Computed values

Calculations on the Fe-Pd-Ni compound FePdNi6 (P-6m2, hexagonal) with optB88-vdW yield a density of states within about 0.2 eV of the Fermi level of 1.379 states/eV per atom, a spin polarisation near the Fermi level of -76.43 % and a largest spin moment on one atom of 2.816 μB. With DFT (r2SCAN), we obtain for MoCr5AlGa (Pmm2) (+2.4% biaxial strain in the (001) plane, other dimensions held) a density of states within about 0.2 eV of the Fermi level of 0.657 states/eV per atom, an energy relative to the unstrained cell of 22.29 meV/atom and a mean in-plane stress, positive in tension of 11.37 GPa. With DFT (r2SCAN), we obtain for the Nb-W-Pt-Al compound NbW2Pt2Al4 (C222, orthorhombic) (remark: doubtful: the average over energy may be far from the value at the Fermi level itself, and can even change the other way) a density of states within about 0.2 eV of the Fermi level of 0.642 states/eV per atom. Calculations on the Ag-Cu compound Ag7Cu (Cmmm, orthorhombic) with AM05 yield a density of states within about 0.2 eV of the Fermi level of 0.246 states/eV per atom. With r2SCAN+SOC, we obtain for the Ta-Rh compound TaRh5 (Cmmm, orthorhombic) (biaxially strained by -0.5% in the (010) plane) a density of states within about 0.2 eV of the Fermi level of 0.750 states/eV per atom. Calculations on Fe2P-type Pd2Si (+0.75% strain applied along the [11-20] axis) with DFT-LDA yield a density of states within about 0.2 eV of the Fermi level of 0.199 states/eV per atom, an energy relative to the unstrained cell of 0.245 meV/atom and a uniaxial stress, positive in tension of 0.801 GPa. Calculations on AsCu3 (Pm-3m) with OFR2 yield a density of states within about 0.2 eV of the Fermi level of 0.291 states/eV per atom. Calculations on the calcium zinc bismuth antimonide CaZnBiSb (I4/mmm, tetragonal) with DFT (r2SCAN) yield a density of states within about 0.2 eV of the Fermi level of 0.119 states/eV per atom, a shear modulus (Hill average) of 20.54 GPa, a Young's modulus (Hill average) of 52.95 GPa, an elastic constant C11 of 90.85 GPa, an elastic constant C12 of 43.86 GPa and an elastic constant C13 of 19.32 GPa. Calculations on CoPd2PtTe6 (R-3) with optB86b-vdW yield a density of states within about 0.2 eV of the Fermi level of 0.504 states/eV per atom. Calculations on the Ni-Cu-Au compound Ni2Cu3Au3 (P2/m, monoclinic) (in the unit cell of Pt2Cu3Au3) with vdW-DF-cx yield a density of states within about 0.2 eV of the Fermi level of 0.685 states/eV per atom, a spin polarisation near the Fermi level of -29.80 % and a largest spin moment on one atom of 0.316 μB. Calculations on the Mg-Sc-Pd-Ni compound MgScPdNi (F-43m, cubic) with DFT (r2SCAN) yield a density of states within about 0.2 eV of the Fermi level of 0.621 states/eV per atom, a mean Fermi velocity of 5.658 10⁵ m/s, a shear modulus (Hill average) of 34.66 GPa, a Young's modulus (Hill average) of 94.07 GPa, an elastic constant C11 of 136.1 GPa and an elastic constant C12 of 96.51 GPa. Calculations on TiPd7 (P-6m2) with DFT (r2SCAN) yield a density of states within about 0.2 eV of the Fermi level of 0.967 states/eV per atom, a shear modulus (Hill average) of 53.04 GPa, a Young's modulus (Hill average) of 145.5 GPa, an elastic constant C11 of 270.1 GPa, an elastic constant C12 of 156.4 GPa and an elastic constant C13 of 133.6 GPa. Calculations on La6SnPb2 (Amm2) (on the lattice of La6GePb2) with LAK yield a density of states within about 0.2 eV of the Fermi level of 0.855 states/eV per atom. Calculations on 2H-NbS2 (starting from the 2H polytype with trigonal prismatic coordination) with DFT-LDA yield a density of states within about 0.2 eV of the Fermi level of 0.886 states/eV per atom and an energy relative to the P63/mmc structure of 5.37 meV/atom. Calculations on the iridium germanide IrGe (F-43m, cubic) with DFT-LDA yield a density of states within about 0.2 eV of the Fermi level of 0.398 states/eV per atom, a mean Fermi velocity of 8.167 10⁵ m/s and an energy relative to the Pnma structure of 610.0 meV/atom. Calculations on Bi5GeS4 (I4/m, tetragonal) with r2SCAN-L yield a density of states within about 0.2 eV of the Fermi level of 0.564 states/eV per atom. With r2SCAN+rVV10, we obtain for the Rh-Ni-Al compound RhNi4Al5 (P3m1, trigonal) (at 2 gigapascals) a density of states within about 0.2 eV of the Fermi level of 0.545 states/eV per atom. Calculations on the zinc niobium fluoride ZnNbF6 (Fm-3m, cubic) with vdW-DF-C09 (remark: doubtful: the average over energy may be far from the value at the Fermi level itself, and can even change the other way) yield a density of states within about 0.2 eV of the Fermi level of 1.818 states/eV per atom. With r2SCAN+rVV10, we obtain for the manganese ruthenium silicide MnRu5Si4 (P4/mmm, tetragonal) (remark: not the ground state) a density of states within about 0.2 eV of the Fermi level of 0.335 states/eV per atom and a largest spin moment on one atom of 3.717 μB. With DFT (PBEsol), we obtain for the Co-Pd compound Co4Pd (I4/mmm, tetragonal) ((100)-plane biaxial strain: +1.5%, cell clamped out of plane) a density of states within about 0.2 eV of the Fermi level of 1.116 states/eV per atom, a spin polarisation near the Fermi level of -71.53 %, a largest spin moment on one atom of 1.842 μB, an energy relative to the unstrained cell of 8.288 meV/atom and a mean in-plane stress, positive in tension of 7.319 GPa. Calculations on a sheet of MoTe2 (+0.8% biaxial strain in its plane) with AM05 yield a density of states within about 0.2 eV of the Fermi level of 0.215 states/eV per atom, an energy relative to the unstrained cell of 1.724 meV/atom and a mean in-plane stress, positive in tension of 0.967 N/m. Calculations on the La-Mn-Sn compound LaMn2Sn2 (I4/mmm, tetragonal) with DFT-LDA (remark: not the ground state) yield a density of states within about 0.2 eV of the Fermi level of 1.213 states/eV per atom, a spin polarisation near the Fermi level of -27.54 %, a largest spin moment on one atom of 3.027 μB, a magnetocrystalline anisotropy (positive for an easy axis) of 0.121 meV/atom, a magnetocrystalline anisotropy per volume (positive for an easy axis) of 0.865 MJ/m³ and an orbital moment of the most magnetic element of 0.038 μB. Calculations on Hf6PtAl2 (P-62m) (+0.8% uniaxial strain along [1-100]) with DFT-LDA yield a density of states within about 0.2 eV of the Fermi level of 0.908 states/eV per atom. With DFT (PBEsol), we obtain for the Ba-Mg-Au compound BaMg2Au2 (I4/mmm, tetragonal) (+1.5% strain applied along the [001] axis) a density of states within about 0.2 eV of the Fermi level of 0.477 states/eV per atom, an energy relative to the unstrained cell of 0.664 meV/atom and a uniaxial stress, positive in tension of 0.679 GPa.